Formula & Space group & System & Theory & Cubic forces at classical thermal displacements percent of harmonic & Four phonon percent of heat carrying phonons scattering & Tunnelling percent of conductivity \\
\hline
Zr2Ni2AlSb & I-42d & at 600 K & DFT (r2SCAN) & 17 & 6 & 5 \\